Computed values

crystal & space group & case & theory & remark & formation energy of the highest transition state for Fe migration, referenced to bulk Fe [eV] \\
\hline
Ta & Im-3m, cubic & interstitial Fe diffusion & PBEsol on r2SCAN geometries & not checked against measurements & 2.92 \\